Simulation summary

rhombohedral AgBa2TlI6 (R3, no. 146) was studied in r²SCAN+D4, where its V/N equals 46.1 A^3/atom.
AgBS2 (C2/c) was studied in DFT-LDA, where its hole eff. mass (directional harmonic avg.) equals 0.612 m₀.
InAl3Sb2P2 (P3m1) was studied in AM05, where its calculated VBM–CBM gap equals 0.15 eV.
Within DSH, orthorhombic Cs2SnSb2 (Ibam, no. 72) is found to have a calculated VBM–CBM gap of 1.63 eV.